{"compound": "Sc15Mo3N16F2", "space_group": "P1", "system": "far pair", "method": "TM", "density of states within about 0.4 eV of the Fermi level [states/eV per atom]": 0.310}
{"compound": "Ta3Ru4Al", "space_group": "R-3m", "system": "Nb substituting for Ta (8-fold site), 1 in 12", "method": "hybrid DFT (HSE06)", "density of states within about 0.4 eV of the Fermi level [states/eV per atom]": 0.540}
{"compound": "TiCo4Au", "space_group": "F-43m, #216", "system": "Pt_Au center, 1 out of 4", "method": "DFT (r2SCAN)", "remark": "doubtful", "density of states within about 0.4 eV of the Fermi level [states/eV per atom]": 0.988, "spin polarisation near the Fermi level [%]": -54.24, "largest spin moment on one atom [μB]": 1.822}
{"compound": "TaNb5Ir2", "space_group": "P-4m2, #115", "system": "Nb_Ir^{0} center, periodic cell with 32 atoms", "method": "SOGGA", "density of states within about 0.4 eV of the Fermi level [states/eV per atom]": 0.741}
{"compound": "Ir3Ni5Si8", "space_group": "Cm", "system": "Ru substituting for Ir (6-fold site), 1 in 6", "method": "DFT (r2SCAN)", "density of states within about 0.4 eV of the Fermi level [states/eV per atom]": 0.211}
{"compound": "Ta5WC6", "space_group": "C2/m, #12", "system": "N_C center (next to 4 Ta and 2 W), 1 out of 18", "method": "DFT (r2SCAN)", "density of states within about 0.4 eV of the Fermi level [states/eV per atom]": 0.323}
{"compound": "B2 PdAl", "method": "DFT (r2SCAN)", "density of states within about 0.4 eV of the Fermi level [states/eV per atom]": 0.323}
{"compound": "Sc3Cu4Si2", "space_group": "P-62m", "method": "DFT (PBEsol)", "density of states within about 0.4 eV of the Fermi level [states/eV per atom]": 0.536}